Simulation summary

Compound & Symmetry & System & Theory & Remark & Result \\
\hline
A15 V3Si & Pm-3n & at 8 GPa & r²SCAN & doubtful & frequency of the lowest Γ-point optical mode (negative values denote imaginary frequencies) 95.12 1/cm \\
S2 Sn1 & - & freestanding sheet, ε = +4% along the shortest lattice translation, zero transverse strain & MACE-MPA-0 (machine-learned potential) & - & frequency of the lowest Γ-point optical mode (negative values denote imaginary frequencies) 190.6 1/cm \\
S1 Se1 Sn1 & P6$_3$mc, hexagonal & biaxially strained by +0.75% in the (0001) plane & PBE+D3 & - & frequency of the lowest Γ-point optical mode (negative values denote imaginary frequencies) 23.43 1/cm \\
Ga1 In1 Se1 Te1 & R3m, rhombohedral & -3% (0001) biaxial strain, out-of-plane dimension fixed & LDA & - & frequency of the lowest Γ-point optical mode (negative values denote imaginary frequencies) 41.82 1/cm \\
SnSi3 & Fmm2 & +1.5% biaxial strain in the (010) plane & GGA-PBEsol & - & frequency of the lowest Γ-point optical mode (negative values denote imaginary frequencies) 91.02 1/cm \\
Al5P3As2 & I-4m2 & -0.75% biaxial strain in the (110) plane & GGA-PBEsol & - & frequency of the lowest Γ-point optical mode (negative values denote imaginary frequencies) 78.83 1/cm; average ε$_∞$ 8.737; directionally averaged long-wavelength refractive index 2.956 \\
ordered GaSe$_{0.5}$S$_{0.5}$ & P-6m2, hexagonal & - & LDA & - & frequency of the lowest Γ-point optical mode (negative values denote imaginary frequencies) 16.36 1/cm \\
Se2 Sn1 & Fd-3m, cubic & - & LDA & - & frequency of the lowest Γ-point optical mode (negative values denote imaginary frequencies) 39.38 1/cm \\
β-tridymite SiO2 & P63/mmc & - & Vashishta (force field) & - & frequency of the lowest Γ-point optical mode (negative values denote imaginary frequencies) -156.0 1/cm \\
Hg1 Mg3 O6 Zn2 & P3m1, trigonal & - & MACE-MPA-0 (machine-learned potential) & - & frequency of the lowest Γ-point optical mode (negative values denote imaginary frequencies) 23.07 1/cm \\
As2 Ga1 In2 N1 & I-4m2, tetragonal & - & PET-MAD-S 1.6+D3(BJ) (machine-learned potential) & - & frequency of the lowest Γ-point optical mode (negative values denote imaginary frequencies) 59.62 1/cm \\
Fe3 Si1 & Pm-3m, cubic & same cell size and shape as Fe$_3$Ge & PET-OMat-S (machine-learned potential) & - & frequency of the lowest Γ-point optical mode (negative values denote imaginary frequencies) 195.4 1/cm \\